Computed values

When an O vacancy in a stack of amorphous Al2O3 between W(110) electrodes with 6.2 more O per nm² (5.7 Å from the electrode's outer plane at interface 2, in the amorphous Al2O3, at a site bonded to 3 Al, 8.8×10¹³ per cm²) is calculated with HSE06 (remark: one site in one model), the charge state at the electrode Fermi level is 0.00 e, the defect-induced gain in Bader electrons of the electrode is 0.01 and the shortest Al-Al distance across the vacancy is 2.89 Å. When the reaction Hf(N(CH3)2)3(NH2)* → Hf(N(CH3)2)3(NH)* + H* on Hf/N-terminated HfN(100) is calculated with r²SCAN+rVV10//rev-vdW-DF2 (remark: this method puts whole depositions too far uphill), the energy of reaction with all species adsorbed separately is -0.64 eV. We ran r2SCAN on BaTiO3 [P4mm] (tetragonal perovskite structure, tensile loading in the [111] direction, all other stress components relaxed) (remark: in r2SCAN the structure is unstable, or nearly so, even before it's strained; the structure may change to another form before the highest stress) and found that its length of the most stretched Ti–O bond at 8.4% tensile strain is 2.405 Å, its length of the most stretched Ti–O bond at 8.8% tensile strain is 2.430 Å, its length of the most stretched Ti–O bond at 10% tensile strain is 2.486 Å, its length of the most stretched Ti–O bond at 11.2% tensile strain is 2.541 Å, its length of the most stretched Ti–O bond at 11.9% tensile strain is 2.566 Å and its length of the most stretched Ti–O bond at 12.5% tensile strain is 2.599 Å. We ran optB88-vdW//rev-vdW-DF2 on the reaction Rh(cyclo[CH2CH2CHCHCH2CHCHCH])(EtCp)* → Rh(EtCp)* + cyclo[CH2CH2CHCHCH2CHCHCH]* on Rh(100) (remark: this method puts whole depositions too far uphill; a bond is so stretched that an adsorbate may be little more than its pieces) and found that its energy of reaction with all species adsorbed separately is -0.64 eV. When the reaction O-H* + VCp2 → O-V(C5H5)* + CpH (first ligand exchange) on α-cristobalite SiO2(101) with 4.9 single silanols per nm² (1.63 nm² cell) is calculated with transition-state theory on rev-vdW-DF2//r²SCAN+rVV10 (remark: r2SCAN+rVV10 missed its lab check on barriers; a second program differs on some of this step's energies; the products lie above the transition state), the log10 k (s⁻¹) for barrier crossing from the adsorbed state, 100 °C is -0.5, the log10 k (s⁻¹) for barrier crossing from the adsorbed state, 200 °C is 2.2, the log10 k (s⁻¹) for barrier crossing from the adsorbed state, 300 °C is 4.1 and the log10 k (s⁻¹) for barrier crossing from the adsorbed state, 400 °C is 5.3. We ran transition-state theory with Eckart tunneling on ωB97M-V//ωB97X-D3(BJ) on the gas-phase conversion of TiBr2Cl2 to TiBrCl3 via protonolysis by HCl with release of HBr (remark: this method missed its lab check on rates) and found that its log10 of the ratio of reaction rate to collision rate at 100 °C in the high-pressure limit is -12.4, its log10 of the ratio of reaction rate to collision rate at 200 °C in the high-pressure limit is -10.6, its log10 of the ratio of reaction rate to collision rate at 300 °C in the high-pressure limit is -9.3 and its log10 of the ratio of reaction rate to collision rate at 400 °C in the high-pressure limit is -8.4. When the formation of CHOH* and O* from HCOOH* on the Ru(0001) slab with Cp preadsorbed at a surface density of 1.9 nm⁻² (1.59 nm² of surface per periodic cell) is calculated with harmonic transition-state theory on optB88-vdW//rev-vdW-DF2 (remark: the same calculation in rev-vdW-DF2 missed its lab check on clean surfaces' barriers; any barrier to entering the layer is left out), the log10 γ (reaction probability per gas-phase collision with the surface, no blocking by the layer, 300 °C) is -4.1. We ran r2SCAN on the beryllium-vacancy pair (Be_Ga–V_As) in ZB GaAs (q = +2, C3v) and found that its average distance between the defect Be and its 3 neighbouring As atoms in a supercell of 64 lattice sites sampled at a single k-point is 2.212 Å and its net spin magnetic moment is 0 μB. We ran r2SCAN on oxygen-vacancy–chlorine complex near the interface of an amorphous HfO2 film on amorphous SiO2 (1.2 Å from interface 1 on the amorphous HfO2 side) (remark: one site in one model; a metastable level in HSE06; the glass itself may hold the carrier; includes a wider rearrangement of the stack; the same calculation in HSE06 missed its lab check) and found that its trap energy ET − EV for the +1/0 transition, with respect to the a-HfO2 valence band is 4.07 eV. When Y on Ge's site in alpha-quartz GeO2 [P3121] (charge +2, spin 3/2, about C1 symmetry, nucleus: O with 1 Ge at 1.82 Å and 1 Y at 2.39 Å, 2.9 Å from the atom with the most spin) is calculated with HSE06 (remark: a lower, rearranged state exists; a state with opposed spins is lower; the ground state is unsure), the smallest-magnitude principal value of the ¹⁷O hyperfine tensor is 26.4 MHz, the principal component of A(¹⁷O) with the second-largest magnitude is 27.9 MHz, the principal component of A(¹⁷O) with the largest absolute value is -107 MHz and the core-polarization contribution to the ¹⁷O isotropic hyperfine coupling constant is 38.6 MHz. We ran optB88-vdW//rev-vdW-DF2 on the reaction SiClI3* → SiClI2* + I* on Mo/Si-terminated tetragonal MoSi2(110) (remark: not checked against measurements) and found that its energy of reaction with all species adsorbed separately is -0.76 eV. When Pb on Al's site in YAl3N4 [Cm] (an ordered alloy, on the 2a site with 4 N neighbours at a mean 1.96 Å, with the pure elements as reservoirs) is calculated with HSE06 (remark: not checked against measurements), the defect formation energy E^f for a mid-gap Fermi level is 4.77 eV, the stable charge state q at midgap EF is 1 e, the energy of formation for net charge +1 with the electron chemical potential at the VBM is 2.91 eV, the energy of formation for net charge -1 with the electron chemical potential at the VBM is 6.95 eV, the energy of formation for net charge -2 with the electron chemical potential at the VBM is 10.59 eV and the energy of formation for net charge -3 with the electron chemical potential at the VBM is 14.24 eV. When the gallium-nitrogen pair (Ga_Al–N_O) in corundum (Al2O3) (ground-state configuration in each charge state) is calculated with HSE06 (remark: the spin is unsure; not checked against measurements), the relaxation volume in charge state +1 with the Fermi level at the valence band maximum is 6.4 Å3, the relaxation volume at charge +1, Fermi level at the bottom of the conduction band is 14.6 Å3, the linear strain dependence of the formation energy under in-plane biaxial tension on (001), defect charge +1, Fermi level pinned at the valence band edge is -152 meV/%, the dE_f/dε for uniaxial stress ∥ [100] (ε > 0 in tension, q = +1, EF = E_VBM, min. over orientations) is -82 meV/% and the maximum strain derivative of the defect formation energy over orientations, uniaxial tension along [100], charge state +1, Fermi level at the VBM is -26 meV/%. We ran r²SCAN+rVV10 on the reaction Si-O + HBr → Si-Br + H-O of one molecule with one Si-O bond in hydrogen-free silicon oxycarbide glass with 9 atomic percent carbon (simulated as Si42C10O64) (reacted state of a reactive Si–O bond of 1.67 Å, one chosen for a low product, attacked Si bound to 4 O, leaving O bound to 2 Si, angle 133° to the bond) (remark: the glass is a bond-switching model) and found that its Bader charge on the attacked Si atom is 3.13 e, its leaving O Bader charge is -1.44 e, its partial charge (Bader) on the molecule's Br is -0.67 e and its q_Bader(transferred H) is 0.64 e. We ran HSE06 on the niobium-strontium pair (Nb_Hf–Sr_Hf) in monoclinic HfO2 [P2_1/c] (charge -2, spin 1/2, about C1 symmetry, nucleus: Nb with 7 O at 1.93 to 2.32 Å, part of the defect and with the most spin) (remark: transition-metal guests' couplings missed their lab check; much of the isotropic part may be the PAW potential's error; the PAW potential put a test molecule's isotropic part far off; the orbital term is left out, and may be large) and found that its isotropic hyperfine parameter a(⁹³Nb) is -264 MHz. When an O atom (neighbours Ga at 1.93 Å (which has 4 O), Zn at 1.97 Å (4 O), Zn at 1.99 Å (3 O), In at 2.16 Å (5 O); 2.54 Å from the defect) at an O vacancy (charge +2; the missing O was bonded to 1 Ga and 3 Zn; nearest metals Zn at 2.0 Å, Zn at 2.5 Å, Zn at 2.8 Å, Zn at 2.8 Å and Ga at 3.0 Å) in amorphous phase of In-Ga-Zn-O with 1:3:6 cation stoichiometry is calculated with LAK on r²SCAN geometries (remark: such values missed their lab check; a learned potential made the glass; includes a lasting rearrangement of the glass), the ¹⁷O C_Q is 1.75 MHz and the η (EFG) is 0.80. When the reaction B-O + H2S → B-SH + H-O of one molecule with one B-O bond in BPSG with an atomic ratio B:P:Si = 3:2:14 (modeled as Si28B6P4O75) (single reaction site chosen for low E_product, 1.36 Å bond, first shell of attacked B: 3 O, of leaving O: 1 B and 1 Si, θ(B–O–Si) = 149°) is calculated with transition-state theory on r²SCAN+rVV10 (remark: not checked against measurements; the glass is a bond-switching model; no tunnelling or back reaction), the log₁₀(k0/s⁻¹) at 900 °C, with the zero-point term absorbed into the prefactor k0 is 12.2. When a Zn atom (neighbours O at 1.96, 2.05 and 2.08 Å; H at 1.75 Å; nearest metal Zn at 2.86 Å; 1.75 Å from the defect) at an O vacancy holding two H (charge 0; as two H on metals; the missing O was bonded to 3 In and 1 Zn; nearest metals In at 1.7 Å, Zn at 2.3 Å, In at 2.4 Å, In at 2.7 Å and In at 3.6 Å) in amorphous In-Zn oxide (In:Zn = 1:3) is calculated with r2SCAN (remark: not checked against measurements; a learned potential made the glass; with the core hole its sign may differ), the Zn 1s XPS binding energy shift (initial-state approximation) referenced to the mean of all Zn sites in the defect-free film is 0.36 eV and the initial-state contribution to the Zn 1s binding energy shift, referenced to the same atom with no defect present is 0.15 eV. We ran r²SCAN on r²SCAN+rVV10 geometries on a freestanding HfO2 membrane with (001) faces and 6 cation layers, derived from the monoclinic P21/c polymorph (2×1 cell, bare faces, 2 indium in place of hafnium and 1 oxygen vacancy per 53 Å² cell, dopants in the first cation layer from the surface) (remark: the same calculation in r2SCAN+rVV10 missed its lab check) and found that its In segregation energy relative to the film center, negative when favorable is -0.989 eV per In. We ran HISS + one-dimensional multiphonon theory with HSE06 coupling on an osmium-on-aluminum substitution (Os_Al) in 2H-AlN (net magnetization 0 μB (q = +1), 1 μB (q = 0)) (remark: from an extrapolated curve; other routes probably dominate; such values missed their lab check badly, and real capture can be far faster) and found that its electron trapping cross-section at 300 K, direct multiphonon mechanism, trap charge +1 before capture is 3.1e-23 cm². When a Si vacancy close to the interface of a Si0.5Ge0.5 epilayer pseudomorphically strained to Si(001) (2.0 Å into the Si from interface 1, at a site bonded to 4 Si, Fermi level at the VBM of Si0.5Ge0.5, against Si) is calculated with r2SCAN (remark: one site in one model; a nearby site is lower; a lower state of another sort isn't counted; not checked against measurements), the formation energy (q = +2) is 4.73 eV, the formation energy (q = +1) is 4.28 eV, the formation energy (q = 0) is 3.84 eV and the formation energy (q = -1) is 3.92 eV. When an ordered monolayer of the carboxylic acid C7H5F9O2 (R-COOH → RCOO* + ½ H2, R = 1H,1H,2H,2H-perfluorohexyl) on bare Co(0001) (3.17 molecules per nm², 1 per cell) is calculated with rev-vdW-DF2 (remark: this kind of calculation missed its lab check; such tilts were far too large), the angle between the chain axis and the surface normal is 50 °. We ran binary-encounter-Bethe (BEB) theory on G0W0 levels//ωB97X-D3(BJ) on gaseous GeMeBr (name: bromo(methyl)germanium) (remark: not checked against measurements) and found that its electron ionization (EI) cross-section peak energy is 59 eV. We ran HSE06 on an As vacancy plus H close to the interface between Al2O3 and the cation-terminated (001) face of In0.5Ga0.5As (In0.5Ga0.5As side, 2.0 Å from interface 1, i.e. the upper (001) face of In0.5Ga0.5As with cation termination meeting Al2O3) (remark: one site in one model; includes a wider rearrangement of the stack; the passivant doesn't stay bonded at the defect; its depth differs with its charge; not checked against measurements) and found that its hydrogen binding energy (positive when bound, relative to the free atom) for a charge-conserving reaction at q = +1 is 1.79 eV and its binding energy relative to an isolated H atom (positive if bound) with the Fermi level at the valence band maximum of In0.5Ga0.5As is 2.27 eV. When an In atom (with a share of the trapped electrons; neighbours O at 2.15, 2.18, 2.22 and 2.24 Å; nearest metal Zn at 2.84 Å; 1.71 Å from the defect) at an O vacancy (charge 0; the missing O was bonded to 1 In, 1 Ga and 2 Zn; nearest metals Zn at 1.7 Å, In at 1.7 Å, Zn at 1.8 Å, Ga at 2.4 Å and Ga at 3.6 Å) in amorphous phase of In-Ga-Zn-O with 1:4:1 cation stoichiometry is calculated with r2SCAN (remark: such values missed their lab check, which had only other elements; a learned potential made the glass), the C_Q (e²qQ/h) of ¹¹⁵In is 159 MHz and the η (EFG) is 0.47. We ran DD-r²SCAN on Si on N's site next to interstitial H in beta-Si3N4 [P63/m] (on the N site with 3 Si neighbours at a mean 1.74 Å, net spin 1 μB at charge -1 and 0 μB at charge -2, in a metastable form at charge -1) (remark: one charge is never the lowest (negative U); the pair isn't bound at some charges) and found that its mass-weighted lattice relaxation ΔQ between the -1 and -2 charge states is 2.80 amu^½ Å and its peak atomic displacement for the -1/-2 charge-state pair is 0.39 Å. When a lead-on-gallium substitution (Pb_Ga) in monoclinic Ga2O3 (Ga site in a shell of 6 O, mean radius 2.00 Å, charge states +1 and 0 with net moments of 0 μB and 1 μB respectively) is calculated with HISS (remark: one charge is never the lowest (negative U); the host also self-traps holes; from an extrapolated curve; such barriers missed their lab check, and real ones can be far lower), the ΔEb for h⁺ capture (Marcus), initial charge state 0 is 1.41 eV. We ran RPBE//rev-vdW-DF2 on CH2NCH2(a) → CH2NCH(a) + H(a) on the Pt(111) facet and found that its intrinsic activation energy of the surface step, from the adsorbed reactant is 0.76 eV. We ran PBEsol ΔSCF on r²SCAN+rVV10 geometries on a surface Si atom (bonded to 2 Si and 4 Ti, and to C of the adsorbate; 0.1 Å below the adsorbate-free surface's top heavy atom) beside intact adsorbed CF on bare TiSi2 (001) substrate (C54 phase) (coverage = 0.64/nm2) (remark: its lab check passed, but had no case like this; the thin slab distorts; the surface is metastable, as it has a lower form; at best metastable, as a reacted form is lower) and found that its EB(Si 2p3/2) (EF = 0, calibrated to one experimental line) is 99.49 eV and its Si 2p3/2 BE shift from the substrate signal is 0.33 eV. When perovskite BaZrO3 with 1 Mg for Zr and 1 W for Zr in 8 formula units (lowest arrangement found, stress-free, space group C2/m, pseudocubic axes a ≤ b ≤ c) is calculated with r²SCAN+rVV10 (remark: not checked against measurements; its symmetry isn't settled), the length of lattice vector a is 4.155 Å, the cell parameter along the b axis is 4.155 Å, the lattice parameter c is 4.184 Å, the V/Z is 72.22 Å3 and the ⟨B–X–B⟩ angle (B = octahedral cation, X = bridging anion) is 179.0 °. When a 6-atom Pd cluster on Ir(111) (lowest heaped or upright form) is calculated with r²SCAN+rVV10, the smallest Pd-Pd separation within the cluster is 2.57 Å, the shortest interatomic distance to Ir in the surface is 2.55 Å, the total Bader charge of the cluster is -0.04 e, the total Hirshfeld spin moment of the cluster is 0.0 μB and the adhesion energy from a single-point free-cluster reference at the supported geometry (positive if bound) is 13.71 eV. We ran rev-vdW-DF2 on an ordered monolayer of the carboxylic acid C7H6O2 (R-COOH → RCOO* + ½ H2, R = phenyl) on Au(111) (clean surface) (packing density 4.58 molecules/nm², 2 per supercell) (remark: this kind of calculation missed its lab check; such tilts were far too large; without the herringbone reconstruction) and found that its mean θ_tilt (tail axis to surface normal) is 7 °.